First-principles data

the reaction Al(N(CH3)2)F2* → Al(N(CH3)2)F* + F* on Al-terminated Al3Ta(110) by RPBE//rev-vdW-DF2 (remark: the top lies below the separated reactants or products) → activation barrier relative to the adsorbed reactant 0.67 eV, transition-state energy referenced to the vapor-phase reactant -1.08 eV
the reaction Ru(EtCp)(dmpd)* → Ru(EtCp)* + dmpd* on Ru(10-15), dmpd: 2,4-dimethylpentadienyl by rev-vdW-DF2 (remark: this method missed its lab check; the barrier may be far too high, as the path may not begin at the reactant's lowest pose) → activation barrier relative to the adsorbed reactant 0.58 eV, transition-state energy referenced to the vapor-phase reactant -3.55 eV
SiF2I2(a) → SiF2I(a) + I(a) on the (110) face of CsCl-prototype RuSi terminated by both Ru and Si by optB88-vdW//rev-vdW-DF2 (remark: the same calculation in rev-vdW-DF2 missed its lab check; an adsorbed state has a lower form, perhaps behind a barrier; it probably has a faster way to split) → activation barrier relative to the adsorbed reactant 0.17 eV
AlCl2* dissociation to AlCl* + Cl* at the (0001) surface of cobalt by RPBE//rev-vdW-DF2 → activation barrier relative to the adsorbed reactant 0.08 eV
the reaction CH2OH* → CH2* + OH* on Mo(110) by RPBE//rev-vdW-DF2 → activation barrier relative to the adsorbed reactant 0.31 eV
the reaction CHNH2* → CNH2* + H* on Si/Ti-terminated C54-TiSi2(131) (axes a < b < c) by RPBE//rev-vdW-DF2 → activation barrier relative to the adsorbed reactant 0.79 eV
the reaction SiClF3* → SiF3* + Cl* on Si-terminated NbSi2(10-12) by rev-vdW-DF2 (remark: this method missed its lab check) → activation barrier relative to the adsorbed reactant 0.46 eV, transition-state energy referenced to the vapor-phase reactant 0.18 eV
decomposition of adsorbed SiCl3I to adsorbed SiCl3 and adsorbed I on silicon-terminated HfSi(210) (indexed with b < c < a) by r2SCAN+rVV10//rev-vdW-DF2 (remark: the same calculation in rev-vdW-DF2 missed its lab check; an adsorbate has partly split; the barrier may be too low, as DFT didn't follow the whole path; it probably has a faster way to split) → activation barrier relative to the adsorbed reactant 0.05 eV
reaction C6H6* → CHCHCHCHCHCH* on Cu(111) by optB88-vdW//rev-vdW-DF2 (remark: the same calculation in rev-vdW-DF2 missed its lab check) → activation barrier relative to the adsorbed reactant 2.44 eV, transition-state energy referenced to the vapor-phase reactant 1.76 eV
AlH3(N(CH3)3)(a) → AlH3(a) + N(CH3)3(a) on mixed Al/Sc-terminated Al3Sc (111) by optB88-vdW//rev-vdW-DF2 (remark: the same calculation in rev-vdW-DF2 missed its lab check; it probably has a faster way to split) → activation barrier relative to the adsorbed reactant 0.63 eV, transition-state energy referenced to the vapor-phase reactant -0.87 eV
Ni(CH2CHCH2)* → Ni(CH2CCH2)* + H* on the Si-terminated NiSi2(111) surface by r2SCAN+rVV10//rev-vdW-DF2 (remark: the same calculation in rev-vdW-DF2 missed its lab check; the barrier may be too low, as DFT didn't follow the whole path) → activation barrier relative to the adsorbed reactant 1.83 eV
NCCN* dissociation to CCN* + N* at the (111) surface of iridium by optB88-vdW//rev-vdW-DF2 (remark: the same calculation in rev-vdW-DF2 missed its lab check) → activation barrier relative to the adsorbed reactant 0.92 eV